Simulation summary

When the (100) surface of SiGe (space group Pmma) (7.9 Å film, hydrogen-capped) is calculated with DFT-PBEsol, the surface formation energy with respect to the bulk and H2 molecules is 0.262 J/m². When the (10-10) surface of R8 Ge (space group R-3) (6.5 Å film, hydrogen-capped) is calculated with DFT-PBE, the surface formation energy with respect to the bulk and H2 molecules is 0.340 J/m². When the (110) surface of 3C-SiC (space group F-43m) (10.8 Å film, hydrogen-capped) is calculated with DFT (LDA) (remark: doubtful: it includes the strain energy of another functional's geometry), the surface formation energy with respect to the bulk and H2 molecules is -0.401 J/m². When the (10-11) surface of R8 Si (space group R-3) (15.1 Å film, hydrogen-capped) is calculated with DFT-PBE, the surface formation energy with respect to the bulk and H2 molecules is 0.111 J/m². We ran PET-MAD-S 1.6 (machine-learned potential) on the (111) surface of C (space group Fd-3m) (18.5 Å film, hydrogen-capped) and found that its surface formation energy with respect to the bulk and H2 molecules is -0.774 J/m².